## tetragonal ordered Ga<sub>0.25</sub>Al<sub>0.75</sub> (I4/mmm)
DFT (r2SCAN) results
density of electronic states at ε<sub>F</sub>: 0.37 per eV per atom

## monoclinic ThTl<sub>2</sub>As<sub>2</sub>O<sub>6</sub> (C2/m)
r2SCAN+rVV10 results
theoretical smallest direct gap: 2.92 eV
bandgap calculated with spin–orbit coupling (SOC): 2.60 eV

## Hf4GaN2 (Cmcm)
DFT (r2SCAN) results
small-sphere absorption in water over the 400–700 nm range: 16 μm²/μm³
small-sphere absorption in water over the 700–1350 nm range: 5.7 μm²/μm³

## monoclinic intermetallic Y<sub>3</sub>Ni<sub>3</sub>Ga<sub>8</sub> (C2/m)
DFT (r2SCAN) results
atomic volume: 17 A^3/atom

## monoclinic C<sub>7</sub>H<sub>19</sub>IN<sub>2</sub> (P2<sub>1</sub>)
r2SCAN+rVV10 results
atomic volume: 9 A^3/atom

## rhombohedral AcLiNI (R3m)
r2SCAN+rVV10 results
mean atoms-in-molecules (AIM) basin volume for Li: 3.6 Å³
mean atoms-in-molecules (AIM) basin volume for Ac: 27.8 Å³
mean atoms-in-molecules (AIM) basin volume for N: 22.8 Å³
mean atoms-in-molecules (AIM) basin volume for I: 46.5 Å³

## orthorhombic yttrium zinc sulfide (Y<sub>3</sub>ZnS<sub>2</sub>) (Immm)
DFT (r2SCAN) results
density of electronic states at ε<sub>F</sub>: 0.43 per eV per atom

## ZrAu3 (Pmmn)
DFT (r2SCAN) results
incompressibility: 159 GPa